DFT results

| Crystal | Symmetry | Theory | Remark | Formation enthalpy [eV per atom] |
|---|---|---|---|---|
| In₂SeTe | R3m, No. 160 | r²SCAN+D3(BJ) | - | -0.54 |
| Fe2Co3Cu3 | P4mm | PBE+D2 | doubtful: it includes the strain energy of another functional's geometry | 0.10 |
| HfNb₃ | P4/mmm, No. 123 | PET-OMat-S (machine-learned potential) | - | 0.05 |
| Au₂Cl₆Re | R3̄, No. 148 | rVV10 | not the ground state | -0.49 |
| BiClGaIn | P3m1, No. 156 | rev-vdW-DF2 | - | -0.28 |
| SnPtSe4 | C2/m | optB88-vdW | - | -0.35 |
| Al₂Ga₂O₈Sn | C2/m, No. 12 | DFT-r2SCAN | doubtful: it includes the strain energy of another functional's geometry | -2.54 |
| AsGa₂P | Cm, No. 8 | DFT-PBE | - | -0.39 |